The reaction [C4H12NSi]* + Ru(dmbd)(CO)3 → [C4H12NSi]Ru(dmbd)(CO)2* + CO (Ru(dmbd)(CO)3 = tricarbonyl(2,3-dimethylbutadiene)ruthenium) at a full inhibitor layer of bis(dimethylamino)dimethylsilane (bound by SiMe2(NMe2)2 + H* → SiC4H12N* + C2H7N; 2.1 per nm²) on a-SiO2 with an OH site density of 4.1 sites/nm² (1.45 nm² periodic slab, gas held at 10 Pa) was studied in transition-state theory on r2SCAN+rVV10 (remark: not checked against measurements; an unconfirmed saddle; one patch of a glass that a learned potential made; the slab has a lower form; with estimated vibrations), where its log₁₀ of the net reaction rate per surface site (s⁻¹) at 150 °C, side reactions ignored equals -17.5, its log₁₀ of the net reaction rate per surface site (s⁻¹) at 250 °C, side reactions ignored equals -14.8 and its log₁₀ of the net reaction rate per surface site (s⁻¹) at 350 °C, side reactions ignored equals -13.0.